r²SCAN+rVV10 run on clean (001) surface of anatase TiO2, etch step *TiCl2 + HCl(g) → *TiCl2-Cl + H (on 1 O) (HCl splitting its H-Cl bond; once the site has reacted with 2 HCl), 1.28 nm^2 surface supercell (remark: not checked against measurements; the reference surface relaxed to a lower form; the surface is metastable, as it has a lower form) finished: activation barrier (from the adsorbed state) = 0.05 eV, transition-state energy (relative to the separated reactants) = -0.25 eV, reverse barrier = 0.56 eV, overall barrier (largest rise from any state to a later one) = 0.05 eV
r²SCAN+rVV10 run on hydroxylated α-cristobalite SiO2(101) (single silanols, 4.9 OH/nm²), band of the bend of OH bonded to Si (mixed with the Si-O stretch of OH bonded to Si; one mode per cell) at the reacting site before the step O-HfCl3* + MeOH → O-HfCl2(OMe)* + HCl (earlier: HfCl4 binds at O-H and loses Cl as HCl), supercell cross-section 1.6 nm² finished: share of the named motion in the band = 57 %
HISS + one-dimensional multiphonon theory with HSE06 coupling run on cubic indium phosphide (space group #216), In-on-P antisite, net magnetization 2 μB (q = +2), 3 μB (q = +1) (remark: the spin is unsure; such values missed their lab check badly, and real capture can be far faster) finished: direct multiphonon capture cross-section at 300 K (hole capture at charge +1) = 6.6e-15 cm²
PBEsol ΔSCF on r²SCAN+rVV10 geometries run on (-111)-oriented monoclinic ZrO2 after surface hydroxylation (4.5 × 10¹⁴ OH/cm² in bridging sites), C atom (bonded to N and 2 C; C-N 1.37 Å, C-C 1.40 to 1.41 Å) of intact adsorbed benzotriazole, at a coverage of 0.75/nm² (remark: its lab check passed, but had no case like this; at best metastable, as a reacted form is lower; a bond of the surface opens) finished: core-level C 1s binding energy (from the vacuum level of the adsorbate-free surface, calibrated to one measured line) = 290.62 eV
PBE0-D3(BJ)/SMD//B3LYP-D4 run on aqueous cleavage of the Si-O bond of Si(OSiH3)2(O⁻)-OSiH3 (a cluster model of SiO2 in an alkali) by F⁻, microsolvated by 3 extra waters, 1 mol/L etchant, associative route (remark: this method missed its lab check; a structure keeps a stray imaginary mode; continuum solvation is poor at so high a charge) finished: Gibbs energy of the second transition state relative to the separated reactants (Si-O forms and Si-O breaks, 25 °C) = 80.6 kJ/mol
HSE06 on r²SCAN geometries run on amorphous indium gallium oxide with an atomic In:Ga ratio of 1:1, H atom (neighbours Ga at 1.74 Å (which has 3 O), Ga at 1.76 Å (3 O); nearest O at 2.65 and 2.70 Å) at an O vacancy holding one H (charge +1; as H on metal; the missing O was bonded to 1 In and 2 Ga; nearest metals Ga at 1.9 Å, Ga at 1.9 Å, In at 2.4 Å, In at 3.4 Å and Ga at 3.5 Å) (remark: such values missed their lab check, which had only other elements; a learned potential made the glass; the sign means little, as η is near 1) finished: quadrupole coupling C_Q of ²H = 0.047 MHz, field-gradient asymmetry η = 0.88
PBEsol on r²SCAN geometries run on hexagonal titanium silicon carbide (space group #194), Ti-site vanadium, lowest-energy inequivalent site (remark: not checked against measurements) finished: solution energy (against bulk V and bulk Ti) = 0.59 eV
r²SCAN run on Ga vacancy near the Al2SiO5/GaN(0001) interface, 0.8 Å into the GaN from interface 1 (Ga-face (0001) GaN against Al2SiO5), site bonded to 3 N + 1 O (remark: one site in one model; shallow levels aren't counted; the defect moves or rebonds away from this site; includes a wider rearrangement of the stack) finished: stable charge with the Fermi level at the VBM of GaN = 3 e, stable charge with the Fermi level at the CBM of GaN = -3 e
r²SCAN ΔSCF on r²SCAN+rVV10 geometries run on clean (111) surface of aluminum, C atom (bonded to 3 H and N; one of 8 alike) of intact adsorbed Hf(NMe2)4, at a coverage of 0.91/nm² (remark: not checked against measurements) finished: initial-state part of the C 1s shift (relative to C bonded to 3 H and N in gaseous Hf(NMe2)4, a mean over 8 such atoms, after adding the adsorbate-free surface's work function) = 1.04 eV
r²SCAN run on chlorine-on-oxygen substitutional defect in InGaZnO4 (amorphous) (remark: a learned potential made the glass; not checked against measurements) finished: standard deviation over sites of the reaction energy of filling the O vacancy (from ½Cl2, charge 0 when empty and +1 when filled, Fermi level at the conduction band minimum) = 0.63 eV
r²SCAN run on TiN (space group Fm-3m), dissolved Os, rich limits set by the pure elements or spontaneous vacancies, ignoring other compounds (remark: not checked against measurements) finished: equilibrium activation energy of diffusion as an interstitial, from its most stable site (Ti-rich) = 6.88 eV, equilibrium activation energy of diffusion as an interstitial, from its most stable site (N-rich) = 9.09 eV
r²SCAN with half a core hole run on amorphous In-Ga-Zn oxide (In:Ga:Zn = 10:1:1), O atom (neighbours Ga at 1.88 Å (which has 5 O), Zn at 1.93 Å (4 O), In at 2.13 Å (5 O); 1.88 Å from the defect) at an O vacancy (charge +2; the missing O was bonded to 2 In and 1 Zn; nearest metals Zn at 2.2 Å, In at 2.3 Å, In at 2.9 Å, Ga at 3.0 Å and In at 3.6 Å), 1 eV broadening, energy scale calibrated to ZnO's measured peak (remark: such values missed their lab check; a learned potential made the glass) finished: onset of the O K-edge absorption (where the cross-section reaches 0.25 Mb) = 531.61 eV, centroid of the O K-edge absorption (over 528 to 548 eV) = 538.74 eV, peak energy of the O K-edge absorption (1st of 5 peaks) = 534.7 eV, peak energy of the O K-edge absorption (2nd of 5 peaks) = 536.7 eV, peak energy of the O K-edge absorption (3rd of 5 peaks) = 539.0 eV, peak energy of the O K-edge absorption (4th of 5 peaks) = 542.5 eV
harmonic transition-state theory on r²SCAN+rVV10//rev-vdW-DF2 run on reaction Ru(tmm)(CO)3* + O* → Ru(CO)3* + CH2C(CH2)CH2O* on Ru(10-11), tmm: trimethylenemethane (remark: the same calculation in rev-vdW-DF2 missed its lab check on barriers; a ligand is bound by another atom than usual; only an estimate, as no saddle converged) finished: log10 of the backward rate constant in s⁻¹ (300 °C, per site at unit coverages) = 1.8
rev-vdW-DF2 run on adsorbed NH3 on Rh(111) with preadsorbed CO at 9.9 per nm², cell cross-section 1.01 nm^2 finished: net Bader charge on the adsorbate = 0.28 e, work function change on adsorption = -0.42 eV, highest harmonic wavenumber of the adsorbate = 3381 cm-1
PBE0-D3(BJ)/SMD//B3LYP-D4 run on In–N bond cleavage in In(NH2)2(NH3)-NHIn(NH2)2(NH3) (a cluster model of InN) by HF2⁻ in aqueous solution, with 3 extra explicit water molecules and 1 M etchant, route where the new group first attaches to the metal (remark: this method missed its lab check; includes the metal's uptake of water; the metal may hold too few waters; forms with a further bridge, which can be much lower, were left out) finished: Gibbs energy of the reactant complex relative to the separated reactants (25 °C) = -166.9 kJ/mol, Gibbs energy of the first transition state relative to the separated reactants (In-F forms, 25 °C) = -143.8 kJ/mol, Gibbs energy of the intermediate relative to the separated reactants (with the bond whole and a new group other than water on the metal, 25 °C) = -163.7 kJ/mol, Gibbs energy of the second transition state relative to the separated reactants (In-N breaks, 25 °C) = -114.6 kJ/mol, Gibbs energy of the product complex relative to the separated reactants (25 °C) = -148.1 kJ/mol
r²SCAN+rVV10 on rev-vdW-DF2 geometries run on H-terminated Ge(111) (one H per surface Ge atom), ordered monolayer of the alkene C20H40 (Ge-H* + R-CH=CH2 → Ge-CH2CH2R*, R = octadecyl), 2-molecule cell, 4.81 molecules/nm² (remark: not checked against measurements) finished: reaction energy per molecule (from the uncoated surface and the gas, negative if favourable) = -2.98 eV